AlFeBi2O6 (R3) (+2% strain applied along the [0001] axis) was studied in SCAN, where its magnetic moment per atom equals 0.50 μB per atom. NiPtFe2 (Pmmm) (biaxial ε_∥ = +1.6%, (010) plane) was studied in DFT-PBEsol, where its magnetic moment per atom equals 1.61 μB per atom. Within DFT-r2SCAN, Mn2CrCu3O6 (C2/m) is found to have a magnetic moment per atom of 0.92 μB per atom. Within DFT (LDA), ReNbSe2Te2 (P3m1) is found to have a magnetic moment per atom of 0.00 μB per atom.